{"formula": "TiMoVO6", "sg": "P42nm", "case": "(100) surface, 7.0 Å film", "xc": "HSE06", "remark": "doubtful: this k-mesh is coarse for a metal", "E_vac − E_VBM [eV]": 6.42}
{"formula": "rhombohedral SrCdAsI", "sg": "R-3m", "case": "2D slab, 1 layer", "xc": "optB88-vdW", "E_vac − E_VBM [eV]": 5.70}
{"formula": "monoclinic NaLiZnSe2 (001)", "sg": "C2/m", "case": "7.9 Å film", "xc": "r²SCAN+D3(BJ)-ATM", "E_vac − E_VBM [eV]": 4.68}
{"formula": "KTe", "sg": "P63/mmc", "case": "(11-20) surface, 8.3 Å film", "xc": "r2SCAN", "E_vac − E_VBM [eV]": 3.97}
{"formula": "rhombohedral MgCu2Se2 (11-20)", "sg": "R-3m", "case": "15.7 Å film", "xc": "HSE06", "E_vac − E_VBM [eV]": 5.50}
{"formula": "KHfO3", "sg": "C2/c", "case": "(110) surface, 7.7 Å film", "xc": "LDA", "E_vac − E_VBM [eV]": 4.41}
{"formula": "tetragonal Ag2AlBO4 (100)", "sg": "I-4", "case": "9.6 Å film", "xc": "PBEsol", "E_vac − E_VBM [eV]": 5.44}
{"formula": "rhombohedral CsO3Br (11-20)", "sg": "R3m", "case": "6.4 Å film", "xc": "MS1", "E_vac − E_VBM [eV]": 6.50}
{"formula": "monoclinic ZnSnAsSb (010)", "sg": "Cc", "case": "12.9 Å film", "xc": "LDA", "E_vac − E_VBM [eV]": 4.80}
{"formula": "rhombohedral MnC2O6", "sg": "R-3", "case": "2D slab, 1 layer", "xc": "r2SCAN", "E_vac − E_VBM [eV]": 8.12}
{"formula": "monoclinic InGa3N2As2 (010)", "sg": "Cm", "case": "9.0 Å film", "xc": "r²SCAN+D3(BJ)", "E_vac − E_VBM [eV]": 4.66}
{"formula": "rhombohedral zinc monoxide (11-20)", "sg": "R3m", "case": "6.4 Å film", "xc": "r2SCAN", "E_vac − E_VBM [eV]": 6.16, "measured": "ZnO (P63mc): ionisation energy = 8 eV (approximate)"}
{"formula": "Ca2CdAsSb", "sg": "Cmc21", "case": "(100) surface, 8.8 Å film", "xc": "WC", "E_vac − E_VBM [eV]": 3.43}
{"formula": "BaCaAsF", "case": "slab model of the (101) surface, about 8 Å thick (on the ordered crystal's own axes), with Zn for the outermost Ca", "xc": "r2SCAN", "E_vac − E_VBM [eV]": 4.19}
{"formula": "tetragonal PoGa2Se4 (100)", "sg": "I4/m", "case": "11.3 Å film", "xc": "PBEsol", "E_vac − E_VBM [eV]": 5.45}
{"formula": "tetragonal RbKCaH4 (100)", "sg": "I4mm", "case": "6.6 Å film", "xc": "HSE06", "E_vac − E_VBM [eV]": 4.57}